First-principles data

Task: estimate the DFT-PBEsol result for Ta(Hf) in InMn4Hf [F-43m] (sublattice concentration 1/4).
Answer: density of states N(E) averaged over approximately EF ± 0.4 eV 1.225 states/eV per atom, DOS spin polarization near EF 30.55 %, net μ_spin per cell 9.336 μB and largest local spin magnetic moment μ_spin 0.682 μB

Task: estimate the DFT (r2SCAN) result for Fe2UCSi [Cmcm] (remark: doubtful).
Answer: total magnetic moment per atom 0.14 μB/atom